Calculated properties

zircon-type HfO4Si, In-for-Si substitution (In(Si)); r²SCAN with HSE06 band edges + a polaron self-interaction correction (remark: this method missed its lab check on levels); ZPL of the conduction-band-to-defect transition (initial charge state 0) 5.88 eV; E_rel (e⁻ capture at q = 0) 1.35 eV; average vibrational quantum for electron capture by a centre of charge 0 72 meV; classical barrier for nonradiative electron capture in the 0 charge state 3.78 eV; spectral width of the emission at T = 300 K (e⁻ capture, initial q = 0) 0.78 eV
2H-WS2 (P63/mmc), Fe on W's site; DD-RSH-CAM (remark: this method missed its lab check on levels); zero-phonon line for hole capture in charge state -2 1.07 eV; Franck–Condon relaxation energy on hole trapping by the -2 charge state 0.06 eV; emission peak energy for radiative hole capture in charge state -2 1.01 eV; emission linewidth at 300 K for hole capture by the -2 charge state 0.13 eV